Simulation summary

Q: What does DFT-r2SCAN give for ZrTi3In3 (P6_3/m)?
A: The magnetisation is 0.028 T and the spin polarisation at Fermi level is -12 %.

Q: What does DFT-r2SCAN give for Mn13Ga9 (C2/m)?
A: The mean Bader basin volume (Mn) is 13.1 Å³ and the mean Bader basin volume (Ga) is 17.2 Å³.

Task: estimate the DFT-HSE06 result for C12H12Cl4Cu2N6 (C2/c).
Answer: calculated least direct gap 2.88 eV

Q: What does DFT-r2SCAN give for Li3RuO4 (P2/c)?
A: The mean Bader charge (Li) is 0.90 e, the mean Bader charge (Ru) is 2.05 e and the mean Bader charge (O) is -1.19 e.

Q: What does DFT-r2SCAN give for CaLaIr (Pnma)?
A: The resistivity times mean free path along worst axis is 79.6 ×10⁻¹⁶ Ω m².

Task: estimate the DFT-r2SCAN result for CaY2Ni9 (R-3m).
Answer: net moment 0.19 μB per atom

Q: What does DFT-r2SCAN give for Pd8Au2S (P-1)?
A: The mean Bader basin volume (Pd) is 15.6 Å³, the mean Bader basin volume (Au) is 18.2 Å³ and the mean Bader basin volume (S) is 11.6 Å³.

Task: estimate the r2SCAN+rVV10 result for Sr2Au5Sb3 (Ibam).
Answer: states at the Fermi level 0.33 per eV per atom